Task: estimate the ωB97M-V//ωB97X-D3(BJ) result for gaseous SiFBr (name: bromofluorosilylene).
Answer: proportion of Br 4p character in the vertically ionised molecular orbital 36 %, proportion of Si 3s character in the vertically ionised molecular orbital 34 %, proportion of Si 3p character in the vertically ionised molecular orbital 21 %, proportion of F 2p character in the vertically ionised molecular orbital 6 % and rms radius of the orbital vacated by ionization without geometry relaxation 1.9 Å

Q: What does ωB97M-V//ωB97X-D3(BJ) give for gaseous PClBr2 (name: dibromochlorophosphine)?
A: The proportion of Br 4p character in the vertically ionised molecular orbital is 46 %, the proportion of P 3p character in the vertically ionised molecular orbital is 25 %, the proportion of P 3s character in the vertically ionised molecular orbital is 15 %, the proportion of Cl 3p character in the vertically ionised molecular orbital is 13 % and the rms radius of the orbital vacated by ionization without geometry relaxation is 2.1 Å.

Task: estimate the ωB97M-V//ωB97X-D3(BJ) result for gaseous ZrClBr3 (name: tribromochlorozirconium).
Answer: proportion of Br 4p character in the vertically ionised molecular orbital 100 % and rms radius of the orbital vacated by ionization without geometry relaxation 2.6 Å

Q: What does ωB97M-V//ωB97X-D3(BJ) give for gaseous SbClBr2 (name: dibromochloroantimony)?
A: The proportion of Br 4p character in the vertically ionised molecular orbital is 50 %, the proportion of Sb 5p character in the vertically ionised molecular orbital is 20 %, the proportion of Sb 5s character in the vertically ionised molecular orbital is 15 %, the proportion of Cl 3p character in the vertically ionised molecular orbital is 13 % and the rms radius of the orbital vacated by ionization without geometry relaxation is 2.3 Å.

Task: estimate the ωB97M-V//ωB97X-D3(BJ) result for gaseous BBr3(OMe2) (name: tribromo(dimethyl ether)boron).
Answer: proportion of Br 4p character in the vertically ionised molecular orbital 99 % and rms radius of the orbital vacated by ionization without geometry relaxation 2.3 Å

Q: What does ωB97M-V//ωB97X-D3(BJ) give for gaseous RuBr2(CO)4 (name: dibromotetracarbonylruthenium)?
A: The proportion of Br 4p character in the vertically ionised molecular orbital is 89 %, the proportion of Ru 4d character in the vertically ionised molecular orbital is 8 % and the rms radius of the orbital vacated by ionization without geometry relaxation is 1.7 Å.

Task: estimate the ωB97M-V//ωB97X-D3(BJ) result for gaseous SnCl3Br (name: bromotrichlorotin).
Answer: proportion of Br 4p character in the vertically ionised molecular orbital 90 %, proportion of Cl 3p character in the vertically ionised molecular orbital 9 % and rms radius of the orbital vacated by ionization without geometry relaxation 1.6 Å

Q: What does ωB97M-V//ωB97X-D3(BJ) give for gaseous BBr3(NCMe) (name: (acetonitrile)tribromoboron)?
A: The proportion of Br 4p character in the vertically ionised molecular orbital is 100 % and the rms radius of the orbital vacated by ionization without geometry relaxation is 2.3 Å.

Q: What does ωB97M-V//ωB97X-D3(BJ) give for gaseous TiCl2Br2 (name: dibromodichlorotitanium)?
A: The proportion of Br 4p character in the vertically ionised molecular orbital is 92 %, the proportion of Cl 3p character in the vertically ionised molecular orbital is 7 % and the rms radius of the orbital vacated by ionization without geometry relaxation is 2.3 Å.

Task: estimate the ωB97M-V//ωB97X-D3(BJ) result for gaseous CF2Br2 (name: dibromodifluoromethane).
Answer: proportion of Br 4p character in the vertically ionised molecular orbital 100 % and rms radius of the orbital vacated by ionization without geometry relaxation 2.0 Å

Task: estimate the ωB97M-V//ωB97X-D3(BJ) result for gaseous InMeBr2 (name: dibromo(methyl)indium).
Answer: proportion of Br 4p character in the vertically ionised molecular orbital 80 %, proportion of C 2p character in the vertically ionised molecular orbital 16 % and rms radius of the orbital vacated by ionization without geometry relaxation 2.2 Å

Q: What does ωB97M-V//ωB97X-D3(BJ) give for gaseous SrBr2 (name: strontium dibromide)?
A: The proportion of Br 4p character in the vertically ionised molecular orbital is 97 % and the rms radius of the orbital vacated by ionization without geometry relaxation is 3.0 Å.

Q: What does ωB97M-V//ωB97X-D3(BJ) give for gaseous CaBr2 (name: calcium dibromide)?
A: The proportion of Br 4p character in the vertically ionised molecular orbital is 99 % and the rms radius of the orbital vacated by ionization without geometry relaxation is 2.8 Å.

Q: What does ωB97M-V//ωB97X-D3(BJ) give for gaseous VO2Br (name: bromodioxovanadium)?
A: The proportion of Br 4p character in the vertically ionised molecular orbital is 90 %, the proportion of O 2p character in the vertically ionised molecular orbital is 9 % and the rms radius of the orbital vacated by ionization without geometry relaxation is 1.5 Å.

Task: estimate the ωB97M-V//ωB97X-D3(BJ) result for gaseous SF5Br (name: bromopentafluorosulfur).
Answer: proportion of Br 4p character in the vertically ionised molecular orbital 94 %, proportion of F 2p character in the vertically ionised molecular orbital 5 % and rms radius of the orbital vacated by ionization without geometry relaxation 1.3 Å

Q: What does ωB97M-V//ωB97X-D3(BJ) give for gaseous TeBr4 (name: tellurium tetrabromide)?
A: The proportion of Br 4p character in the vertically ionised molecular orbital is 82 %, the proportion of Te 5p character in the vertically ionised molecular orbital is 8 %, the proportion of Te 5s character in the vertically ionised molecular orbital is 8 % and the rms radius of the orbital vacated by ionization without geometry relaxation is 2.7 Å.

Q: What does ωB97M-V//ωB97X-D3(BJ) give for gaseous CFClBr2 (name: dibromochlorofluoromethane)?
A: The proportion of Br 4p character in the vertically ionised molecular orbital is 94 %, the proportion of Cl 3p character in the vertically ionised molecular orbital is 5 % and the rms radius of the orbital vacated by ionization without geometry relaxation is 2.1 Å.

Q: What does ωB97M-V//ωB97X-D3(BJ) give for gaseous PH2Br (name: bromophosphine)?
A: The proportion of Br 4p character in the vertically ionised molecular orbital is 52 %, the proportion of P 3p character in the vertically ionised molecular orbital is 33 %, the proportion of P 3s character in the vertically ionised molecular orbital is 9 %, the proportion of H 1s character in the vertically ionised molecular orbital is 6 % and the rms radius of the orbital vacated by ionization without geometry relaxation is 1.8 Å.

Task: estimate the ωB97M-V//ωB97X-D3(BJ) result for gaseous AlBr3(OMe2) (name: tribromo(dimethyl ether)aluminium).
Answer: proportion of Br 4p character in the vertically ionised molecular orbital 100 % and rms radius of the orbital vacated by ionization without geometry relaxation 2.5 Å

Q: What does ωB97M-V//ωB97X-D3(BJ) give for gaseous SbH2Br (name: bromodihydridoantimony)?
A: The proportion of Br 4p character in the vertically ionised molecular orbital is 41 %, the proportion of Sb 5p character in the vertically ionised molecular orbital is 36 %, the proportion of Sb 5s character in the vertically ionised molecular orbital is 12 %, the proportion of H 1s character in the vertically ionised molecular orbital is 11 % and the rms radius of the orbital vacated by ionization without geometry relaxation is 2.0 Å.

Q: What does ωB97M-V//ωB97X-D3(BJ) give for gaseous AsHBr2 (name: dibromoarsine)?
A: The proportion of Br 4p character in the vertically ionised molecular orbital is 59 %, the proportion of As 4p character in the vertically ionised molecular orbital is 24 %, the proportion of As 4s character in the vertically ionised molecular orbital is 9 %, the proportion of H 1s character in the vertically ionised molecular orbital is 7 % and the rms radius of the orbital vacated by ionization without geometry relaxation is 2.1 Å.

Q: What does ωB97M-V//ωB97X-D3(BJ) give for gaseous InBr (name: indium monobromide)?
A: The proportion of Br 4p character in the vertically ionised molecular orbital is 48 %, the proportion of In 5s character in the vertically ionised molecular orbital is 37 %, the proportion of In 5p character in the vertically ionised molecular orbital is 12 % and the rms radius of the orbital vacated by ionization without geometry relaxation is 2.1 Å.

Task: estimate the ωB97M-V//ωB97X-D3(BJ) result for gaseous TaClBr4 (name: tetrabromochlorotantalum).
Answer: proportion of Br 4p character in the vertically ionised molecular orbital 98 % and rms radius of the orbital vacated by ionization without geometry relaxation 2.2 Å

Q: What does ωB97M-V//ωB97X-D3(BJ) give for gaseous RuOBr4 (name: tetrabromooxoruthenium)?
A: The proportion of Br 4p character in the vertically ionised molecular orbital is 100 % and the rms radius of the orbital vacated by ionization without geometry relaxation is 2.6 Å.